First-principles data

r2SCAN+SOC run on CoRhPt2 (P4/mmm, tetragonal) finished: orbital moments (spins along c, Pt) = 0.054 μB, orbital moments (spins along a, Co) = 0.071 μB, orbital moments (spins along a, Rh) = 0.057 μB
r2SCAN+SOC run on WFeNiIr (I-4m2, tetragonal) finished: orbital moments (spins along a, Ni) = 0.002 μB
r2SCAN+SOC run on FeCoAs (P-62m) finished: orbital moments (spins along c, Fe) = 0.050 μB, orbital moments (spins along a, Fe) = 0.055 μB
r2SCAN+SOC run on Ni4Rh3Ir2 (C2/m) finished: orbital moments (spins along [0.07 0 1], Ir) = 0.018 μB, orbital moments (spins along b, Ir) = 0.043 μB